Simulation summary

Al(NEt2)3 adsorbed on α-cristobalite SiO2(101) with 4.9 single silanols per nm², coverage 0.61 per nm², reacted: AlC12H31N3 (with H from the surface, on O)
functional: rev-vdW-DF2//r2SCAN+rVV10
remark: the same calculation in r2SCAN+rVV10 missed its lab check; counts from the monomer, though the vapour can be largely dimers; other products may be lower
reactive chemisorption energy, gas-phase reference (negative = exothermic): -3.02 eV

the fourth transition state in the aqueous cleavage of the Si-N bond of Si(OSiH3)(NH2)2-NHSiH3 (a cluster model of silicon oxynitride) by acid hydrolysis with H3O⁺, 3 further explicit waters, etchant at 1 mol/L, associative path; at this point: Si-O forms
functional: B3LYP-D4/C-PCM
silicon–nitrogen separation along the bond to the leaving group: 1.732 Å
imag. freq. (abs. value): 53 cm⁻¹
interatomic distance r(Si-O) for the developing bond: 2.563 Å
angle between the incoming and leaving groups at the reaction center: 177 °

H transfer from adsorbed SiH₂Cl to the Ni/Si-terminated NiSi(010) surface (unit cell with b < a < c) to give SiHCl* and H*
functional: harmonic transition-state theory on rev-vdW-DF2
remark: this method missed its lab check on barriers; the barrier may be too low, as DFT didn't follow the whole path
log₁₀ of the forward rate constant k_f (s⁻¹) at 200 °C: 10.9
log₁₀ of the forward rate constant k_f (s⁻¹) at 300 °C: 11.3
log₁₀ of the forward rate constant k_f (s⁻¹) at 400 °C: 11.6
log10(k_rev/s⁻¹) at 300 °C, per site at unit coverages: 5.6

amorphous In-Ga-Zn-O (In:Ga:Zn = 10:1:1), 12 O atoms (those within 4 Å of the defect) at an O vacancy holding one H (charge -1; as H on metal; the missing O was bonded to 2 In and 1 Ga; nearest metals Ga at 2.0 Å, In at 2.7 Å, In at 3.0 Å, In at 3.1 Å and In at 3.4 Å)
functional: r2SCAN
remark: not checked against measurements; a learned potential made the glass; it may ionize in a larger cell; metals trap two of the electrons, and in HSE06 such forms are almost never as stable as charge +1; includes a lasting rearrangement of the glass; without the cell's charged background, about 0.2 eV higher per unit of positive charge
initial-state ⟨E_B(defect) − E_B(no defect)⟩ for the O 1s level of the same atoms: 0.21 eV

H-covered Si(001)-2×1 with rebonded SB steps, reaction H* + H* → H2(g) (recombinative desorption) at the two atoms of the upper terrace's last dimer (Ge-H and Ge-H), 4.73 nm² cell
functional: r2SCAN+rVV10
ΔZPE‡: -0.12 eV
ΔZPE of reaction (to separated products): -0.14 eV

polar orthorhombic (Pca21) Hf₀.₅Zr₀.₅O₂ with Mg on 6.25% of the cation sites and compensating vacancies on 3.12% of the O sites, biaxially strained (-2%) (001) film, one Hf₁₅Zr₁₅Mg₂O₆₂ special quasi-random supercell, monodomain state, direction 1 the long axis and direction 3 the polar axis, with P measured from fluorite
functional: r2SCAN
remark: not checked against measurements
elastic stiffness constant C11: 383 GPa
elastic stiffness constant C22: 402 GPa
elastic stiffness constant C33: 420 GPa
elastic stiffness constant C23: 151 GPa
elastic stiffness constant C13: 114 GPa
elastic stiffness constant C12: 181 GPa

As substituting for Si at the coincidence interface of tetragonal WSi₂(110) with Ta-terminated WC-type TaN(0001), one solute atom per 0.71 nm², with TaN strained 3.1% and 2.3% to fit a 4:9 surface-cell match at 0.2° rotation
functional: r2SCAN
remark: this method missed its lab check; an idealized interface, with no sites tried inside the TaN; the host has moments that may be an artifact; the conductor would break within itself first
Δ(2γ_int) per solute atom in the Rice-Wang model, solute on the WSi₂ fracture surface (negative = embrittling): -0.90 eV
segregation-induced change in W_sep per unit area (solute staying on the WSi₂ fracture surface): -0.20 J/m²

amorphous In-Ga-Zn-O (In:Ga:Zn = 5:1:3), In atom (bonded to 6 O; 2.59 Å from the defect) at interstitial H (charge +1; as a hydroxyl; nearest metals Zn at 2.3 Å, In at 2.6 Å, In at 2.7 Å, In at 2.7 Å and Zn at 3.0 Å)
functional: LAK on r2SCAN geometries
remark: such values missed their lab check, which had only other elements; a learned potential made the glass
C_Q (e²qQ/h) of ¹¹⁵In: 73 MHz

CH₃OH* + F* → CH₃O* + HF* step on the (0001) surface of Ru
functional: optB88-vdW//rev-vdW-DF2
remark: not checked against measurements
Δ_rE for separately adsorbed species: 0.14 eV

CH2N adsorbed on Si/Ti-terminated C54-TiSi2(131) (axes a < b < c)
functional: optB88-vdW//rev-vdW-DF2
remark: the same calculation in rev-vdW-DF2 missed its lab check
formation energy E_f with respect to gaseous CH₄, NH₃ and H₂: 0.07 eV

isolated Ir adatom on Cu(111) under 1.5% biaxial compressive strain
functional: r2SCAN+rVV10
remark: not checked against measurements
adatom migration barrier for hopping in the most favorable direction: 0.065 eV

amorphous In-Ga-Zn-O (In:Ga:Zn = 3:1:2), Zn atom (bonded to 4 O; 2.91 Å from the defect) at an O vacancy (charge 0; the missing O was bonded to 1 In, 1 Ga and 2 Zn; nearest metals Ga at 1.7 Å, In at 1.9 Å, Zn at 2.4 Å, Zn at 2.9 Å and Zn at 2.9 Å)
functional: LAK on r2SCAN geometries
remark: such values missed their lab check; a learned potential made the glass; includes a lasting rearrangement of the glass
⁶⁷Zn C_Q: 19.8 MHz

HCl adsorbed on fluorinated bixbyite In₂O₃(111) with 10.1 F per nm², coverage 0.56 × 10¹⁴ cm⁻², molecular state
functional: r2SCAN+rVV10
remark: not checked against measurements; one of several forms of this termination; at best metastable, as a reacted form is lower in r2SCAN+rVV10
energy of adsorption, negative when adsorption is favorable: -0.47 eV

acid hydrolysis of the Ge–Cl bond in Ge(OH)₃-Cl by aqueous H₃O⁺, explicit solvation by 3 further H2O, 1 mol dm⁻³ etchant, by an associative mechanism
functional: B3LYP-D4/C-PCM
remark: this method missed its lab check; probably too high, as the hydronium must stay beside the bond
ΔG(lower → upper point) at T = 25 °C using the barrier-determining pair from ωB97M-V: 79.2 kJ mol⁻¹

gas-phase ligand exchange between SiHCl₃ and AlCl₃ to form SiCl₄ and AlHCl₂
functional: CCSD(T)//ωB97X-D3(BJ)
remark: not checked against measurements
enthalpy change from reactants to products at 298 K: 61.7 kJ mol⁻¹

a-TiO₂, one H2 molecule
functional: transition-state theory on rev-vdW-DF2 on r2SCAN+rVV10 geometries
remark: not checked against measurements; a learned potential made the glass; for the intact gas, which may also react with the glass; uncertain by an order of magnitude or more; a real film may be far more permeable; in some cells a lower path may be missing
dilute-gas permeability at 25 °C (log10 of the value in mol/(m s Pa), median of 5 cells): -40.9
dilute-gas permeability at 200 °C (log10 of the value in mol/(m s Pa), median of 5 cells): -30.9
dilute-gas permeability at 400 °C (log10 of the value in mol/(m s Pa), median of 5 cells): -25.8

SiH₃F(ads) → SiH₃(ads) + F(ads) on hexagonal MoSi₂(101̄1) (Si termination)
functional: optB88-vdW//rev-vdW-DF2
remark: not checked against measurements
Δ_rE for separately adsorbed species: -0.55 eV

a free-standing (001) film of 6 cation layers cut from polar orthorhombic (Pca21) HfO2, polar axis c, 1×2 cell, with 2 × (OH⁻ added on the positive face and H⁺ added on the negative face), doped with 1 La for Hf and 1 interstitial H per 52 Å² cell, dopants in the outermost cation layer at the polarization's positive face
functional: LDA on r2SCAN+rVV10 geometries
remark: the same calculation in r2SCAN+rVV10 missed its lab check; includes a lasting rearrangement of the host
segregation energy, E(La at site) − E(La at slab centre): -1.449 eV per La

stepped Si(001)-(2×1) with rebonded SB steps, H-terminated except at the reaction site, reaction NH3(g) → NH2* + H* (dissociative adsorption) at the two atoms of the upper terrace's last dimer (bare Si and bare Si), surface cell area 4.73 nm²
functional: r2SCAN+rVV10
transition-state interatomic distance of the N–Si bond made in the reaction: 1.86 Å
transition-state interatomic distance of the H–Si bond made in the reaction: 1.84 Å
TS bond length of the N–H bond that is cleaved: 1.39 Å
lower bound on the magnitude of the imaginary frequency at the transition state: 1409 cm⁻¹

periodic (001) heterostructure of alternating B1-phase SrO and BaO layers, 3/1 cation-plane stacking, stress-free, P4/mmm, pseudocubic a ≤ b
functional: LDA
remark: the same calculation in r2SCAN+rVV10 missed its lab check
wavenumber of the soft transverse optical phonon polarised along a: 157 cm⁻¹
soft phonon frequency for polarization along b: 157 cm⁻¹
wavenumber of the soft transverse optical phonon polarised along c: 27 cm⁻¹
soft-mode dielectric strength normalised to the sum over all polar phonons (E ∥ a): 0.81
soft-mode fraction of the ionic dielectric constant along b: 0.81
soft-mode fraction of the ionic dielectric tensor component ε_ion,cc: 0.99

gaseous V(NEtMe)3, name: tris(ethylmethylamido)vanadium
functional: ωB97X-D3(BJ)
Hirshfeld partial charge on vanadium: 0.38 e
least positive Hirshfeld charge on one ethylmethylamido ligand: -0.14 e
most positive Hirshfeld charge on one ethylmethylamido ligand: -0.11 e
Hirshfeld N_α − N_β for the V atom: 1.94
lowest Hirshfeld spin population on one ethylmethylamido ligand: -0.01
highest Hirshfeld spin population on one ethylmethylamido ligand: 0.04

gaseous WCl5(OiPr), name: pentachloro(isopropoxo)tungsten
functional: binary-encounter-Bethe (BEB) theory on Hartree-Fock orbitals with an ωB97M-V threshold
remark: not checked against measurements; Hartree-Fock's electronic state may differ from DFT's
total electron-impact ionization cross section at 100 eV: 27.1 Å²
total electron-impact ionization cross section at 200 eV: 21.5 Å²
total electron-impact ionization cross section at 500 eV: 12.6 Å²
total electron-impact ionization cross section at 1000 eV: 7.62 Å²

Al₆Re (space group Cmcm), r²SCAN meta-GGA geometry, axes labelled c, a, b from longest to shortest
functional: PBEsol
specific Sharvin conductance, (111) plane: 0.256 ×10¹⁵ S/m²

RuSi (space group Pm-3m), interstitial Cl, under 1 bar of Cl2, if no compound forms
functional: PBEsol on rescaled r2SCAN geometries
remark: not checked against measurements; the small cell strains the interstitial, raising its energy
log10 of the chlorine solubility (atoms per host atom) at 100 °C: -119.2
log10 of the chlorine solubility (atoms per host atom) at 400 °C: -68.1
log10 of the chlorine solubility (atoms per host atom) at 800 °C: -44.4

the aqueous cleavage of the Ge-Ge bond of GeH2(GeH3)-GeH3 (a cluster model of germanium) by OH⁻, 3 further explicit waters, etchant at 1 mol/L, direct path with no adduct
functional: PBE0-D3(BJ)/SMD//B3LYP-D4
remark: this method missed its lab check
Gibbs energy change ΔG for forming the prereaction complex from the separated reactants at 25 °C: 32.7 kJ mol⁻¹
intermediate free energy referenced to the free reactants (bond broken, entering group bonded to the centre, 25 °C): 90.0 kJ mol⁻¹
Gibbs free energy of the second transition state (H transfer) relative to the separated reactants at 25 °C: 107.4 kJ mol⁻¹
free energy of the product complex with respect to the isolated reactants at 25 °C: 46.4 kJ mol⁻¹

SiH₄ adsorbed at the Si-terminated (011) face of MnP-structured RhSi, with axes b < a < c
functional: detailed balance with unit sticking on r2SCAN+rVV10//rev-vdW-DF2
remark: the same calculation in rev-vdW-DF2 missed its lab check on binding energies
base-10 logarithm of the desorption rate constant in s⁻¹ at 200 °C: 10.1
base-10 logarithm of the desorption rate constant in s⁻¹ at 300 °C: 10.9
base-10 logarithm of the desorption rate constant in s⁻¹ at 400 °C: 11.5

an isolated pair of neutral Ru and Pd atoms, lowest electronic state found, the interaction energy over the bare nuclei's repulsion
functional: scalar-relativistic r2SCAN
remark: not checked against measurements
screening function of the repulsive pair potential at 0.8 Å: 0.0152
screening function of the repulsive pair potential at 0.9 Å: 0.0100
screening function of the repulsive pair potential at 1 Å: 0.00671
screening function of the repulsive pair potential at 1.1 Å: 0.00453
screening function of the repulsive pair potential at 1.2 Å: 0.00306
screening function of the repulsive pair potential at 1.3 Å: 0.00206

adsorbate-free β-Si₃N₄(0001), Cl atom (in BCl2; bonded to B) of reacted BCl3 (split into BCl2 (on N and Si) and Cl (on Si)), adsorbed at an areal density of 0.67/nm²
functional: r2SCAN ΔSCF on r2SCAN+rVV10 geometries
remark: not checked against measurements; the surface is metastable, as it has a lower form; other products may be lower
E_B(Cl 2p3/2) − E_B(Cl 2p3/2, Cl bonded to B in BCl₃ gas): -0.56 eV
initial-state Cl 2p3/2 chemical shift referenced to B-bonded Cl in the free BCl₃ molecule: 0.83 eV
electronic relaxation part of the chlorine 2p3/2 XPS shift, referenced to Cl attached to B in BCl₃ vapour: -1.39 eV

Cl–H bond cleavage in adsorbed HCl, leaving Cl* and H*, on CoSi(100) with mixed Co/Si termination
functional: RPBE//rev-vdW-DF2
activation barrier relative to the adsorbed reactant: 0.11 eV
TS energy vs. gas-phase reactant: 0.07 eV

clean (110)-oriented NiAl surface, F atom (bonded to Al of the surface) of reacted SF4 (split into S (on Al and Ni), 2 × F (on Al and Ni) and 2 × F (on Al)), adsorbed at an areal density of 1.08/nm²
functional: PBEsol ΔSCF on r2SCAN+rVV10 geometries
remark: not checked against measurements; other products may be lower
core-level shift (CLS) of F 1s, after addition of the surface's pre-adsorption work function, with respect to the mean over the distinct F atoms bound to S in the free SF₄ molecule: -4.94 eV

perovskite-type CaTiO₃, (110) film at +2% biaxial strain, space group Pna21
functional: r2SCAN+rVV10
remark: not checked against measurements
mean distance between calcium and its coordinating neighbours: 2.476 Å
shortest Ca–ligand distance: 2.337 Å
effective CN of Ca atoms: 7.6
max. Ca displacement from ideal site: 0.27 Å
mean distance between titanium and its coordinating neighbours: 1.956 Å
shortest Ti–ligand distance: 1.880 Å

the aqueous cleavage of the Si-Si bond of Si(OH)-Si across the dimer of a nine-atom cage cut from Si(100) and capped with H (a cluster model of silicon) by HF, 3 further explicit waters, etchant at 1 mol/L, associative path
functional: PBE0-D3(BJ)/SMD//B3LYP-D4
remark: this method missed its lab check
Gibbs energy change ΔG for forming the prereaction complex from the separated reactants at 25 °C: 14.7 kJ mol⁻¹
G(first intermediate, adduct) − G(separated reactants) at 25 °C: 55.9 kJ mol⁻¹
ΔG‡ of TS2 (Si–Si scission, 25 °C) measured from the separated reactants: 62.8 kJ mol⁻¹
free energy of intermediate 2, with the bond cleaved and a new group on the centre, relative to the isolated reactants at 25 °C: 51.5 kJ mol⁻¹
Gibbs free energy of TS3 (2 H transfers) relative to the separated reactants at 25 °C: 48.6 kJ mol⁻¹
free energy of the product complex with respect to the isolated reactants at 25 °C: -65.0 kJ mol⁻¹